Ag3PS2Te2 (space group C2) by r2SCAN → volume 24.9 Å³/atom
Pt5Au (space group P4/mmm), at 10 GPa by r2SCAN → density of states within about 0.2 eV of the Fermi level 1.363 states/eV per atom
TiZrTe4 (space group P2/m), ε_biax = +1.2% in the (100) plane by r²SCAN+rVV10 → density of states within about 0.2 eV of the Fermi level 0.310 states/eV per atom
Cu2Ta3 (space group I4/mmm) by PBEsol → bulk modulus 198 GPa
Mg3Sc2Au2Zn (space group P-4m2) by r2SCAN → lattice constant a 4.704 Å, lattice constant c 6.707 Å, density 6.960 g/cm³, mean distance to the nearest neighbour 2.863 Å
Cu2HgSiSe2Te2 (space group Fmm2) by r2SCAN → volume 25.3 Å³/atom
WVNbTi (space group F-43m) by PBEsol → density of states within about 0.2 eV of the Fermi level 1.631 states/eV per atom, mean Fermi velocity 3.917 10⁵ m/s, shear modulus (Hill average) 50.73 GPa, Young's modulus (Hill average) 140.1 GPa, elastic constant C11 281.4 GPa, elastic constant C12 153.2 GPa
ZnBaAsH (space group P3m1) by HSE06 → computed smallest direct gap 2.005 eV, hole mass (harmonic mean over directions) 0.278 m_e